Formula	Case	Theory	Remark	Binding energy (positive if bound) relative to a free H atom and a free OH radical (charge +2 before and after) [eV]	Binding energy (positive if bound) relative to a free H atom and a free OH radical (charge +1 before and after) [eV]	Binding energy (positive if bound) relative to a free H atom and a free OH radical (charge 0 before and after) [eV]	Binding energy (positive if bound) relative to a free H atom and a free OH radical (Fermi level at the VBM of Si0.75Ge0.25) [eV]	Binding energy (positive if bound) relative to a free H atom and a free OH radical (Fermi level at mid-gap of Si0.75Ge0.25) [eV]	Binding energy (positive if bound) relative to a free H atom and a free OH radical (Fermi level at the CBM of Si0.75Ge0.25) [eV]
regular Si-Si bond with added H and OH near the interface of SiO2 on Si0.75Ge0.25(001) strained to Si	within Si$_{0.75}$Ge$_{0.25}$, 1.6 Å from interface no. 1	HSE06	one site in one model; a lower structure may be missing; its depth differs with its charge; not checked against measurements	6.09	5.81	5.30	5.30	5.30	5.30